formula; case; method; remark; adsorption energy (negative if bound) [eV]
Co(CO)3(NO)/α-Al2O3(0001) (clean surface); not dissociated, surface concentration 0.73E14 cm-2; ωB97M-V//r2SCAN+rVV10; "not checked against measurements; a bond of the surface opens"; -1.08